Computed values

- C7NH3Se (space group P1): r2SCAN+D3(BJ) (remark: doubtful: two programs disagree under rVV10) cell parameter a 3.905 angstrom, cell length b 5.968 angstrom, cell length c 12.21 angstrom
- ZnIn4Ga5 (space group P1): GGA-PBEsol cell parameter a 5.707 angstrom, cell length b 6.551 angstrom, cell length c 6.745 angstrom
- ordered Cu2Te0.5Se2.5 (space group Pmmn), arsenic substitutional on selenium (As_Se) (next to 4 Cu), substituted fraction x = 1/20: r²SCAN cell parameter a 7.543 angstrom, cell length b 8.326 angstrom, cell length c 6.625 angstrom, avg. dopant–NN distance (4 neighbors) 2.357 angstrom, atomic volume change ΔΩ/Ω_0 -0.770 %
- Rb4Au2O (space group P-1), strontium substitutional on rubidium (Sr_Rb) (16-fold site), substituted fraction x = 1/20: r²SCAN cell parameter a 4.400 angstrom, cell length b 6.803 angstrom, cell length c 8.653 angstrom, ⟨d_NN⟩ at the dopant site 2.240 angstrom, atomic volume change ΔΩ/Ω_0 -0.547 %
- Pb2SeS (space group P4/nmm): r²SCAN cell parameter a 4.308 angstrom, cell length c 12.13 angstrom
- Mg3Zr4 (space group P63/m): r²SCAN cell parameter a 8.566 angstrom, cell length c 5.004 angstrom
- CaHSBr (space group P63mc), Se substituting for Br, 1 in 18: HSE cell parameter a 4.364 angstrom, cell length c 13.04 angstrom, avg. dopant–NN distance (6 neighbors) 3.234 angstrom, atomic volume change ΔΩ/Ω_0 -0.124 %
- InGaAl2N4 (space group P-42c), oxygen substitutional on nitrogen (O_N), substituted fraction x = 1/16: r²SCAN cell parameter a 4.585 angstrom, cell length c 9.051 angstrom, avg. dopant–NN distance (4 neighbors) 2.037 angstrom, atomic volume change ΔΩ/Ω_0 0.893 %
- Pb6SSe2Te3 (space group P3m1), Sb substituting for Pb (site 1 of 6), 1 in 18: r²SCAN cell parameter a 4.475 angstrom, cell length c 22.00 angstrom, avg. dopant–NN distance (6 neighbors) 2.941 angstrom, atomic volume change ΔΩ/Ω_0 0.628 %
- RbK3Au2P2 (space group Pm), barium substitutional on potassium (Ba_K) (site 2 of 3), substituted fraction x = 1/12: r²SCAN cell parameter a 6.138 angstrom, cell length b 6.171 angstrom, cell length c 6.270 angstrom, avg. dopant–NN distance (15 neighbors) 3.699 angstrom, atomic volume change ΔΩ/Ω_0 -0.893 %
- Pt7ZnSi2 (space group I4/mmm): r²SCAN cell parameter a 3.959 angstrom, cell length c 19.41 angstrom, theoretical density 16.23 g/cm^3, mean nearest-neighbour distance 2.506 angstrom, min. internuclear distance 2.420 angstrom
- cubic SrTiO3, carbon substitutional on oxygen (C_O), substituted fraction x = 1/24: r²SCAN cell parameter a 3.925 angstrom, avg. dopant–NN distance (2 neighbors) 2.049 angstrom, atomic volume change ΔΩ/Ω_0 1.367 %
- ordered Hf0.75Zr0.25S2 (space group R-3m): HSE06+D3 cell parameter a 7.258 angstrom, cell length c 18.42 angstrom, theoretical density 5.235 g/cm^3, mean nearest-neighbour distance 2.535 angstrom, average interlayer spacing 6.139 angstrom
- RbInW2O8 (space group P-3m1), tantalum substitutional on tungsten (Ta_W), substituted fraction x = 1/6: r²SCAN cell parameter a 5.892 angstrom, cell length c 7.578 angstrom, avg. dopant–NN distance (4 neighbors) 1.844 angstrom, atomic volume change ΔΩ/Ω_0 0.569 %
- Mg15AlPt8 (space group Imm2): r²SCAN cell parameter a 8.863 angstrom, cell length b 11.23 angstrom, cell length c 8.969 angstrom
- Ba2LaRuO6 (space group P-1), zirconium substitutional on ruthenium (Zr_Ru), substituted fraction x = 1/4: r²SCAN (remark: not the ground state) cell parameter a 6.055 angstrom, cell length b 6.081 angstrom, cell length c 6.058 angstrom, avg. dopant–NN distance (6 neighbors) 2.101 angstrom, atomic volume change ΔΩ/Ω_0 1.617 %
- Cd8SSe3Te4 (space group P3m1), phosphorus substitutional on selenium (P_Se) (site 2 of 3), substituted fraction x = 1/9: r²SCAN cell parameter a 4.438 angstrom, cell length c 29.37 angstrom, avg. dopant–NN distance (4 neighbors) 2.509 angstrom, atomic volume change ΔΩ/Ω_0 -0.672 %
- RhCu2In (space group I-4m2): r²SCAN cell parameter a 3.927 angstrom, cell length c 7.375 angstrom, theoretical density 10.07 g/cm^3, mean nearest-neighbour distance 2.694 angstrom, min. internuclear distance 2.694 angstrom
- RuCoNiAl, slab cut parallel to the (100) plane, thickness ≈ 7 Å: GGA-PBEsol cell parameter a 3.612 angstrom, cell length b 7.319 angstrom, mean nearest-neighbour distance 2.470 angstrom, separation of the outermost nuclei along the surface normal 5.488 angstrom
- Mg2ScGe (space group P4/mmm): r²SCAN cell parameter a 4.170 angstrom, cell length c 4.453 angstrom
- MoIr3Co2 (space group P-1): GGA-PBEsol cell parameter a 2.677 angstrom, cell length b 4.542 angstrom, cell length c 7.005 angstrom, theoretical density 16.69 g/cm^3, mean nearest-neighbour distance 2.600 angstrom, mean separation ⟨d⟩ between molybdenum and its 12 closest neighbors 2.622 angstrom
- Au3Sb2 (space group Ibam), phosphorus substitutional on antimony (P_Sb), dopant: P, 12.5%: GGA-PBEsol cell parameter a 6.519 angstrom, cell length b 11.29 angstrom, cell length c 5.829 angstrom, avg. dopant–NN distance (7 neighbors) 2.636 angstrom, atomic volume change ΔΩ/Ω_0 -2.438 %
- vacancy-ordered double perovskite Rb2SnCl6 (space group Fm-3m), strontium substitutional on rubidium (Sr_Rb), substituted fraction x = 1/8: GGA-PBEsol cell parameter a 10.14 angstrom, atomic volume change ΔΩ/Ω_0 1.548 %
- ordered Mg0.5Hg0.5Te (space group Pmn21), indium substitutional on mercury (In_Hg), substituted fraction x = 1/8: r²SCAN cell parameter a 4.680 angstrom, cell length b 9.182 angstrom, cell length c 6.527 angstrom, avg. dopant–NN distance (4 neighbors) 2.864 angstrom, atomic volume change ΔΩ/Ω_0 1.288 %